Simulation summary

With r²SCAN + Boltzmann transport, we obtain for CsCl-type NiAl(110) with one surface Ni vacancy per cell (93 Å² surface cell) (remark: this method missed its lab check on pure metals) a diffuse scattering fraction 1 - p (0 for specular scattering) of 0.385, a ⟨Δρ·d⟩ per surface, average over current directions, thick film of 5.33 μΩ cm nm, a surface-scattering contribution to the resistivity–thickness product per surface, thick-film limit, current along [001] of 5.21 μΩ cm nm, a surface-scattering contribution to the resistivity–thickness product per surface, thick-film limit, current along [1-10] of 5.44 μΩ cm nm, a σ_diff per defect of 16.8 Å² and a rise in ρd above the clean-surface value, normalised to one defect per nm² of 2.32 μΩ cm nm.
Calculations on face-centred cubic copper (100) with a thin melt-quenched TiN cap layer (layer coverage 45 nm⁻², mean over 2 configurations, surface supercell area 102 Å²) with r²SCAN + Boltzmann transport (remark: this method missed its lab check; a learned potential made the layer; so thin a layer can crystallize, which makes the result depend on the cell) yield a diffuse scattering fraction 1 - p (0 for specular scattering) of 0.963 and a resistivity size-effect coefficient per surface, Δρ × t, thick-film limit of 10.99 μΩ cm nm.
With LAK + Boltzmann transport, we obtain for fcc-Rh(111) with post-deposition-annealed O, 14.0 atoms/nm² placed at random (average of 2 samples, 100 Å² surface supercell) (remark: the same calculation in r2SCAN missed its lab check; some of the deposited atoms didn't stay) a diffuse scattering fraction 1 - p (0 for specular scattering) of 0.887 and a resistivity size-effect coefficient per surface, Δρ × t, thick-film limit of 4.59 μΩ cm nm.
Calculations on fcc-Cu(110) with post-deposition-annealed N, 7.4 atoms/nm² placed at random (average of 2 samples, 108 Å² surface supercell) with LAK + Boltzmann transport (remark: the same calculation in r2SCAN missed its lab check) yield a diffuse scattering fraction 1 - p (0 for specular scattering) of 0.848, a ⟨Δρ·d⟩ per surface, average over current directions, thick film of 11.18 μΩ cm nm, a surface-scattering contribution to the resistivity–thickness product per surface, thick-film limit, current along [1-10] of 11.98 μΩ cm nm and a surface-scattering contribution to the resistivity–thickness product per surface, thick-film limit, current along [001] of 10.38 μΩ cm nm.
Calculations on hcp Ru(0001) roughened by 0.75 monolayer of its own atoms on random lattice sites (average of 2 samples, 101 Å² surface supercell) with PBEsol + Boltzmann transport (remark: the same calculation in r2SCAN missed its lab check) yield a diffuse scattering fraction 1 - p (0 for specular scattering) of 0.741 and a resistivity size-effect coefficient per surface, Δρ × t, thick-film limit of 5.33 μΩ cm nm.
With PBEsol + Boltzmann transport, we obtain for the clean, flat bcc Mo(111) surface (lateral cell area of 155 Å²) (remark: the same calculation in r2SCAN missed its lab check) a diffuse scattering fraction 1 - p (0 for specular scattering) of 0.956, a resistivity size-effect coefficient per surface, Δρ × t, thick-film limit of 10.76 μΩ cm nm, an unrelaxed 1 − p, with p the Fuchs specularity parameter (0 for specular reflection) of 0.903 and a surface-scattering contribution to the resistivity–thickness product per surface, thick-film limit, for fully diffuse scattering (p = 0) of 11.25 μΩ cm nm.
Calculations on pristine Si-terminated (100) surface of MnP-type NiSi ((Si) subsurface layer 0.73 Å below the top layer as cut, p(1×1) cell) with LAK + Boltzmann transport (remark: the same calculation in r2SCAN missed its lab check on pure metals) yield a diffuse scattering fraction 1 - p (0 for specular scattering) of 0.330, a ⟨Δρ·d⟩ per surface, average over current directions, thick film of 7.82 μΩ cm nm, a surface-scattering contribution to the resistivity–thickness product per surface, thick-film limit, current along [010] of 9.78 μΩ cm nm, a surface-scattering contribution to the resistivity–thickness product per surface, thick-film limit, current along [001] of 5.87 μΩ cm nm, an unrelaxed 1 − p, with p the Fuchs specularity parameter (0 for specular reflection) of 0.424 and a surface-scattering contribution to the resistivity–thickness product per surface, thick-film limit, for fully diffuse scattering (p = 0) of 23.66 μΩ cm nm.
Calculations on C54 TiSi2(001) under a thin melt-quenched SiO2 layer (layer of 38 atoms per nm², mean of 2 samples, 157 Å² surface cell, with a the shortest axis and c the longest) with LAK + Boltzmann transport (remark: the same calculation in r2SCAN missed its lab check on pure metals; a learned potential made the layer; the bare face reconstructs in this cell) yield a diffuse scattering fraction 1 - p (0 for specular scattering) of 0.733, a ⟨Δρ·d⟩ per surface, average over current directions, thick film of 11.99 μΩ cm nm, a surface-scattering contribution to the resistivity–thickness product per surface, thick-film limit, current along [100] of 13.28 μΩ cm nm and a surface-scattering contribution to the resistivity–thickness product per surface, thick-film limit, current along [010] of 10.68 μΩ cm nm.
With r²SCAN + Boltzmann transport, we obtain for Pd/Si-terminated Fe2P-type Pd2Si(0001) with one adsorbed F atom per cell (cut with its top layer 1.75 Å above the next (Pd/Si) layer, termination variant 1, 145 Å² surface cell) (remark: this method missed its lab check on pure metals) a diffuse scattering fraction 1 - p (0 for specular scattering) of 0.193, a resistivity size-effect coefficient per surface, Δρ × t, thick-film limit of 9.64 μΩ cm nm, a σ_diff per defect of 19.2 Å² and a rise in ρd above the clean-surface value, normalised to one defect per nm² of 9.57 μΩ cm nm.
Calculations on fcc-Al(111) with post-deposition-annealed O, 8.1 atoms/nm² placed at random (average of 2 samples, 111 Å² surface supercell) with LAK + Boltzmann transport (remark: the same calculation in r2SCAN missed its lab check) yield a diffuse scattering fraction 1 - p (0 for specular scattering) of 0.918 and a resistivity size-effect coefficient per surface, Δρ × t, thick-film limit of 8.88 μΩ cm nm.
With PBEsol + Boltzmann transport, we obtain for face-centred cubic copper (110) with a thin melt-quenched Al2O3 cap layer (layer coverage 51 nm⁻², mean over 2 configurations, surface supercell area 108 Å²) (remark: the same calculation in r2SCAN missed its lab check; a learned potential made the layer) a diffuse scattering fraction 1 - p (0 for specular scattering) of 0.435, a ⟨Δρ·d⟩ per surface, average over current directions, thick film of 5.70 μΩ cm nm, a surface-scattering contribution to the resistivity–thickness product per surface, thick-film limit, current along [1-10] of 5.80 μΩ cm nm and a surface-scattering contribution to the resistivity–thickness product per surface, thick-film limit, current along [001] of 5.60 μΩ cm nm.
With r²SCAN + Boltzmann transport, we obtain for OsAl(110) (CsCl structure type) with a single F atom adsorbed per surface supercell (lateral cell area of 102 Å²) (remark: this method missed its lab check on pure metals; the bare face reconstructs in this cell) a diffuse scattering fraction 1 - p (0 for specular scattering) of 0.755, a ⟨Δρ·d⟩ per surface, average over current directions, thick film of 8.27 μΩ cm nm, a surface-scattering contribution to the resistivity–thickness product per surface, thick-film limit, current along [001] of 4.39 μΩ cm nm, a surface-scattering contribution to the resistivity–thickness product per surface, thick-film limit, current along [1-10] of 12.14 μΩ cm nm, a σ_diff per defect of 18.0 Å² and a rise in ρd above the clean-surface value, normalised to one defect per nm² of 1.97 μΩ cm nm.
With LAK + Boltzmann transport, we obtain for C11b MoSi2(110) roughened by a half-monolayer strip of its own atoms between two straight steps (inter-step distance around 11.8 Å, slab cross-section 106 Å²) (remark: the same calculation in r2SCAN missed its lab check on pure metals) a diffuse scattering fraction 1 - p (0 for specular scattering) of 0.241, a ⟨Δρ·d⟩ per surface, average over current directions, thick film of 25.53 μΩ cm nm, a thickness times the resistivity added by one surface of a thick film, for [1-1-1] current running along the steps of 15.09 μΩ cm nm and an added resistivity times thickness per surface of a thick film (current perpendicular to [1-1-1], across the steps) of 35.75 μΩ cm nm.
With r²SCAN + Boltzmann transport, we obtain for bcc W(110) with one surface W vacancy per cell (lateral cell area of 114 Å²) (remark: this method missed its lab check) a diffuse scattering fraction 1 - p (0 for specular scattering) of 0.408, a ⟨Δρ·d⟩ per surface, average over current directions, thick film of 5.94 μΩ cm nm, a surface-scattering contribution to the resistivity–thickness product per surface, thick-film limit, current along [001] of 7.07 μΩ cm nm, a surface-scattering contribution to the resistivity–thickness product per surface, thick-film limit, current along [1-10] of 4.81 μΩ cm nm, a σ_diff per defect of 41.8 Å² and a rise in ρd above the clean-surface value, normalised to one defect per nm² of 6.08 μΩ cm nm.
Calculations on L10 TiAl(111) with one adsorbed C atom per cell (lateral cell area of 111 Å²) with LAK + Boltzmann transport (remark: the same calculation in r2SCAN missed its lab check on pure metals) yield a diffuse scattering fraction 1 - p (0 for specular scattering) of 0.914, a ⟨Δρ·d⟩ per surface, average over current directions, thick film of 16.66 μΩ cm nm, a surface-scattering contribution to the resistivity–thickness product per surface, thick-film limit, current along [1-10] of 13.09 μΩ cm nm, a surface-scattering contribution to the resistivity–thickness product per surface, thick-film limit, current along [11-2] of 20.22 μΩ cm nm, a σ_diff per defect of 11.8 Å² and a rise in ρd above the clean-surface value, normalised to one defect per nm² of 2.16 μΩ cm nm.
Calculations on CsCl-type IrAl(110) roughened by a half-monolayer strip of its own atoms between two straight steps (inter-step distance around 12.7 Å, slab cross-section 76 Å²) with PBEsol+SOC + Boltzmann transport (remark: the same calculation in r2SCAN missed its lab check on pure metals) yield a diffuse scattering fraction 1 - p (0 for specular scattering) of 0.394, a ⟨Δρ·d⟩ per surface, average over current directions, thick film of 17.11 μΩ cm nm, a thickness times the resistivity added by one surface of a thick film, for [001] current running along the steps of 10.96 μΩ cm nm and a product of film thickness and extra resistivity from each surface of a thick film, in the [1-10] direction across the step edges of 22.99 μΩ cm nm.
With r²SCAN + Boltzmann transport, we obtain for CsCl-type NiAl(110) under a thin melt-quenched TaN layer (layer of 43 atoms per nm², mean of 2 samples, 93 Å² surface cell) (remark: this method missed its lab check on pure metals; a learned potential made the layer) a diffuse scattering fraction 1 - p (0 for specular scattering) of 1.022, a ⟨Δρ·d⟩ per surface, average over current directions, thick film of 14.14 μΩ cm nm, a surface-scattering contribution to the resistivity–thickness product per surface, thick-film limit, current along [001] of 9.70 μΩ cm nm and a surface-scattering contribution to the resistivity–thickness product per surface, thick-film limit, current along [1-10] of 18.61 μΩ cm nm.
With r²SCAN + Boltzmann transport, we obtain for flat, uncovered (100) face of CuAl in the C2/m structure, ending in a layer of Cu atoms (cut with its top layer 0.14 Å above the next (Al) layer, primitive surface cell, cell with β = 125°) (remark: this method missed its lab check on pure metals) a diffuse scattering fraction 1 - p (0 for specular scattering) of 0.257, a ⟨Δρ·d⟩ per surface, average over current directions, thick film of 5.25 μΩ cm nm, a surface-scattering contribution to the resistivity–thickness product per surface, thick-film limit, current along [010] of 3.61 μΩ cm nm, a surface-scattering contribution to the resistivity–thickness product per surface, thick-film limit, current along [001] of 6.86 μΩ cm nm, an unrelaxed 1 − p, with p the Fuchs specularity parameter (0 for specular reflection) of 0.285 and a surface-scattering contribution to the resistivity–thickness product per surface, thick-film limit, for fully diffuse scattering (p = 0) of 20.40 μΩ cm nm.
Calculations on pristine Si-terminated (100) surface of MnP-type RhSi ((Si) subsurface layer 0.73 Å below the top layer as cut, p(1×1) cell) with r²SCAN + Boltzmann transport (remark: this method missed its lab check on pure metals) yield a diffuse scattering fraction 1 - p (0 for specular scattering) of 0.673, a ⟨Δρ·d⟩ per surface, average over current directions, thick film of 16.33 μΩ cm nm, a surface-scattering contribution to the resistivity–thickness product per surface, thick-film limit, current along [010] of 7.05 μΩ cm nm, a surface-scattering contribution to the resistivity–thickness product per surface, thick-film limit, current along [001] of 25.55 μΩ cm nm, an unrelaxed 1 − p, with p the Fuchs specularity parameter (0 for specular reflection) of 0.736 and a surface-scattering contribution to the resistivity–thickness product per surface, thick-film limit, for fully diffuse scattering (p = 0) of 24.26 μΩ cm nm.
With LAK + Boltzmann transport, we obtain for Ru-capped MnP-type NiSi(010) (thin melt-quenched cap) (layer coverage 30 nm⁻², mean over 2 configurations, surface supercell area 114 Å²) (remark: the same calculation in r2SCAN missed its lab check on pure metals; a learned potential made the layer; so thin a layer can crystallize, which makes the result depend on the cell) a diffuse scattering fraction 1 - p (0 for specular scattering) of 0.832, a ⟨Δρ·d⟩ per surface, average over current directions, thick film of 18.10 μΩ cm nm, a surface-scattering contribution to the resistivity–thickness product per surface, thick-film limit, current along [100] of 14.04 μΩ cm nm and a surface-scattering contribution to the resistivity–thickness product per surface, thick-film limit, current along [001] of 22.15 μΩ cm nm.
With LAK + Boltzmann transport, we obtain for MnP-type NiSi with its (010) face coated by a thin layer of melt-quenched SiOCH (layer coverage 50 nm⁻², mean over 2 configurations, surface supercell area 114 Å²) (remark: the same calculation in r2SCAN missed its lab check on pure metals; a learned potential made the layer) a diffuse scattering fraction 1 - p (0 for specular scattering) of 0.846, a ⟨Δρ·d⟩ per surface, average over current directions, thick film of 18.40 μΩ cm nm, a surface-scattering contribution to the resistivity–thickness product per surface, thick-film limit, current along [100] of 14.35 μΩ cm nm and a surface-scattering contribution to the resistivity–thickness product per surface, thick-film limit, current along [001] of 22.46 μΩ cm nm.
Calculations on fluorite CoSi2(110) with one adsorbed F atom per cell (120 Å² surface cell) with r²SCAN + Boltzmann transport (remark: this method missed its lab check on pure metals; the bare face reconstructs in this cell) yield a diffuse scattering fraction 1 - p (0 for specular scattering) of 0.592, a ⟨Δρ·d⟩ per surface, average over current directions, thick film of 10.26 μΩ cm nm, a surface-scattering contribution to the resistivity–thickness product per surface, thick-film limit, current along [1-10] of 9.12 μΩ cm nm, a surface-scattering contribution to the resistivity–thickness product per surface, thick-film limit, current along [001] of 11.47 μΩ cm nm, a σ_diff per defect of 35.0 Å² and a rise in ρd above the clean-surface value, normalised to one defect per nm² of 6.08 μΩ cm nm.
With PBEsol+SOC + Boltzmann transport, we obtain for CsCl-type OsAl(110) under a thin melt-quenched TiN layer (layer of 43 atoms per nm², mean of 2 samples, 102 Å² surface cell) (remark: the same calculation in r2SCAN missed its lab check on pure metals; a learned potential made the layer; the bare face reconstructs in this cell; so thin a layer can crystallize, which makes the result depend on the cell) a diffuse scattering fraction 1 - p (0 for specular scattering) of 0.571, a ⟨Δρ·d⟩ per surface, average over current directions, thick film of 6.63 μΩ cm nm, a surface-scattering contribution to the resistivity–thickness product per surface, thick-film limit, current along [001] of 4.45 μΩ cm nm and a surface-scattering contribution to the resistivity–thickness product per surface, thick-film limit, current along [1-10] of 8.80 μΩ cm nm.
Calculations on Si-terminated fluorite NiSi2(111) with 8.0 F atoms per nm², deposited at random and annealed (mean of 2 samples, cut with its top layer 0.78 Å above the next (Ni) layer, 151 Å² surface cell) with LAK + Boltzmann transport (remark: the same calculation in r2SCAN missed its lab check on pure metals) yield a diffuse scattering fraction 1 - p (0 for specular scattering) of 0.698 and a resistivity size-effect coefficient per surface, Δρ × t, thick-film limit of 21.87 μΩ cm nm.
Calculations on CsCl-type RhAl(110) with one surface Al vacancy per cell (100 Å² surface cell) with PBEsol + Boltzmann transport (remark: the same calculation in r2SCAN missed its lab check on pure metals; a wider cell would probably scatter more) yield a diffuse scattering fraction 1 - p (0 for specular scattering) of 0.285, a ⟨Δρ·d⟩ per surface, average over current directions, thick film of 7.89 μΩ cm nm, a surface-scattering contribution to the resistivity–thickness product per surface, thick-film limit, current along [001] of 9.02 μΩ cm nm, a surface-scattering contribution to the resistivity–thickness product per surface, thick-film limit, current along [1-10] of 6.73 μΩ cm nm, a σ_diff per defect of 18.3 Å² and a rise in ρd above the clean-surface value, normalised to one defect per nm² of 5.08 μΩ cm nm.
With PBEsol + Boltzmann transport, we obtain for CsCl-type OsAl with its (110) face coated by a thin layer of melt-quenched Al2O3 (layer coverage 49 nm⁻², mean over 2 configurations, surface supercell area 102 Å²) (remark: the same calculation in r2SCAN missed its lab check on pure metals; a learned potential made the layer; the bare face reconstructs in this cell) a diffuse scattering fraction 1 - p (0 for specular scattering) of 0.765, a ⟨Δρ·d⟩ per surface, average over current directions, thick film of 8.30 μΩ cm nm, a surface-scattering contribution to the resistivity–thickness product per surface, thick-film limit, current along [001] of 4.44 μΩ cm nm and a surface-scattering contribution to the resistivity–thickness product per surface, thick-film limit, current along [1-10] of 12.19 μΩ cm nm.
Calculations on bcc W(100) under a monolayer of hexagonal BN (161 Å² surface cell) with PBEsol+SOC + Boltzmann transport (remark: the same calculation in r2SCAN missed its lab check; the bare face reconstructs in this cell) yield a diffuse scattering fraction 1 - p (0 for specular scattering) of 0.738 and a resistivity size-effect coefficient per surface, Δρ × t, thick-film limit of 14.91 μΩ cm nm.
With PBEsol + Boltzmann transport, we obtain for Al-terminated P21/m AuAl(001) with a flat, clean surface (cut with its top layer 1.02 Å above the next (Au) layer, primitive surface cell, cell with β = 92°) (remark: the same calculation in r2SCAN missed its lab check on pure metals) a diffuse scattering fraction 1 - p (0 for specular scattering) of 0.752, a ⟨Δρ·d⟩ per surface, average over current directions, thick film of 20.55 μΩ cm nm, a surface-scattering contribution to the resistivity–thickness product per surface, thick-film limit, current along [010] of 15.37 μΩ cm nm, a surface-scattering contribution to the resistivity–thickness product per surface, thick-film limit, current along [100] of 25.73 μΩ cm nm, an unrelaxed 1 − p, with p the Fuchs specularity parameter (0 for specular reflection) of 0.755 and a surface-scattering contribution to the resistivity–thickness product per surface, thick-film limit, for fully diffuse scattering (p = 0) of 27.34 μΩ cm nm.
Calculations on Si-terminated fluorite NiSi2(111) under a thin melt-quenched Ta layer (layer areal density 26 atoms nm⁻², mean over 2 realizations, cleaved with the outermost plane 0.78 Å above the underlying (Ni) plane, surface cell of 151 Å²) with LAK + Boltzmann transport (remark: the same calculation in r2SCAN missed its lab check on pure metals; a learned potential made the layer; so thin a layer can crystallize, which makes the result depend on the cell) yield a diffuse scattering fraction 1 - p (0 for specular scattering) of 0.773 and a resistivity size-effect coefficient per surface, Δρ × t, thick-film limit of 24.23 μΩ cm nm.
Calculations on I4/mmm Pt2Si(112) with a flat, clean surface (primitive surface cell) with PBEsol+SOC + Boltzmann transport (remark: the same calculation in r2SCAN missed its lab check on pure metals) yield a diffuse scattering fraction 1 - p (0 for specular scattering) of 0.790, a ⟨Δρ·d⟩ per surface, average over current directions, thick film of 24.61 μΩ cm nm, a surface-scattering contribution to the resistivity–thickness product per surface, thick-film limit, current along [11-1] of 21.99 μΩ cm nm, a surface-scattering contribution to the resistivity–thickness product per surface, thick-film limit, current along [1-10] of 27.21 μΩ cm nm, an unrelaxed 1 − p, with p the Fuchs specularity parameter (0 for specular reflection) of 0.791 and a surface-scattering contribution to the resistivity–thickness product per surface, thick-film limit, for fully diffuse scattering (p = 0) of 31.13 μΩ cm nm.
Calculations on Al-terminated θ-CuAl2(001) roughened by a half-monolayer strip of its own atoms between two straight steps (inter-step distance around 12.0 Å, slab cross-section 144 Å²) with LAK + Boltzmann transport (remark: the same calculation in r2SCAN missed its lab check on pure metals) yield a diffuse scattering fraction 1 - p (0 for specular scattering) of 0.693, a ⟨Δρ·d⟩ per surface, average over current directions, thick film of 14.02 μΩ cm nm, a thickness times the resistivity added by one surface of a thick film, for [010] current running along the steps of 11.60 μΩ cm nm and a product of film thickness and extra resistivity from each surface of a thick film, in the [100] direction across the step edges of 16.37 μΩ cm nm.
Calculations on face-centred cubic rhodium (110) with a thin melt-quenched Rh2O3 cap layer (layer coverage 45 nm⁻², mean over 2 configurations, surface supercell area 123 Å²) with r²SCAN + Boltzmann transport (remark: this method missed its lab check; a learned potential made the layer) yield a diffuse scattering fraction 1 - p (0 for specular scattering) of 0.901, a ⟨Δρ·d⟩ per surface, average over current directions, thick film of 5.38 μΩ cm nm, a surface-scattering contribution to the resistivity–thickness product per surface, thick-film limit, current along [1-10] of 4.21 μΩ cm nm and a surface-scattering contribution to the resistivity–thickness product per surface, thick-film limit, current along [001] of 6.54 μΩ cm nm.